DFT results

- cubic zinc-blende GaN with 16.7% of the cations substituted by Be and 16.7% by Si, σ = 0, single SQS configuration, Ga32Be8Si8N48: r2SCAN+rVV10 (remark: not checked against measurements) total energy relative to the wurtzite structure -16.9 meV per formula unit
- cubic zinc-blende ZnO with 16.7% of the cations substituted by Li and 16.7% by Y, σ = 0, single SQS configuration, Zn32Li8Y8O48: DFT-r2SCAN (remark: not checked against measurements) total energy relative to the wurtzite structure 40.2 meV per formula unit